Calculated properties

r2SCAN meta-GGA predicts that NiAs-type magnesium telluride has an a-axis length of 4.208 angstrom, a lattice parameter c of 6.865 angstrom, a crystal density of 4.792 g cm⁻³, a mean nearest-neighbour distance of 2.975 angstrom and a Mg–neighbour distance averaged over the 6 closest atoms of 2.975 angstrom. In the lab, MgTe (wurtzite, P63mc) shows a density of 3.85 g/cm³.